Computed values

We ran HSE06 on r2SCAN geometries on an In atom (neighbours O at 2.10, 2.11, 2.12, 2.18 and 2.37 Å; nearest metal Zn at 3.05 Å; 5.3 Å from the defect) at an O vacancy (charge +1; the missing O was bonded to 3 In and 1 Zn; nearest metals In at 1.6 Å, In at 2.0 Å, In at 2.8 Å, Zn at 2.8 Å and Zn at 3.3 Å) in reduced-density amorphous InGaZnO₄ (ρ = 5.24 g cm⁻³) (remark: not checked against measurements; a learned potential made the glass; this method's Ga and In couplings were 30 to 70% too small in two measured radicals; the isotropic part lacks core polarization; this form is never the stable one in HSE06) and found that its isotropic ¹¹⁵In hyperfine coupling is 50.4 MHz, its principal ¹¹⁵In hyperfine value (smallest in size) is 46.7 MHz, its principal ¹¹⁵In hyperfine value (middle in size) is 47.0 MHz and its principal ¹¹⁵In hyperfine value (largest in size) is 57.6 MHz. We ran rev-vdW-DF2 on an ordered monolayer of the phosphonic acid C6H7O3P (R-PO(OH)2 → RPO3H* + ½ H2, R = phenyl) on bare (0001)-oriented ruthenium surface (2-molecule cell, 4.54 molecules/nm²) and found that its mean number of bonds to the surface is 3 per molecule and its mean bond length from the molecule's O to the surface's Ru is 2.23 Å. When MoF6 adsorbed on a full inhibitor layer of acetic acid (bound by AcOH + OH* → C2H3O2* + H2O; 3.4 per nm²), less one molecule per cell, on amorphous SiO₂ surface with an OH density of 4.1 nm⁻² (slab cell with a surface area of 1.45 nm²) is calculated with r2SCAN+rVV10 (remark: not checked against measurements; one patch of a glass that a learned potential made; the slab has a lower form), the molecular adsorption energy (negative if bound) is -0.42 eV. When the elementary step N₂H₄* + Br* ⟶ NH₂NH* + HBr* on Br-precovered Mo(110) at 5.3 Br per nm² (lateral cell area: 1.12 nm²) is calculated with r2SCAN+rVV10//rev-vdW-DF2 (remark: the same calculation in rev-vdW-DF2 missed its lab check on clean surfaces' barriers; the layer rearranges into a higher form than its reference, and a lower one may exist; the clean surface's value is doubtful), the energy of the transition state less that on the clean surface, both relative to the gas is 0.89 eV. When a freestanding (100)-oriented antipolar Pbca HfO₂ thin film with a thickness of 6 cation layers (reference cell for hkl: 10.0 × 5.2 × 5.0 Å, adsorbate loading per face: 2 HF per 26 Å²) is calculated with r2SCAN+rVV10 (remark: not checked against measurements), the mean cation Bader charge in cation layer 1 (counted from the surface, mean of both faces) is 2.70 e, the mean cation Bader charge in cation layer 2 (counted from the surface, mean of both faces) is 2.66 e and the mean cation Bader charge in cation layer 3 (counted from the surface, mean of both faces) is 2.66 e.